Calculated properties

Cu2MoO5 (C2/m, monoclinic) / HSE06 / calculated minimum direct band gap: 3.26 eV / bandgap calculated with spin–orbit coupling (SOC): 3.18 eV / calculated density: 4.57 g/cm3 / energy above the lowest-energy combination of other phases: 24 meV/atom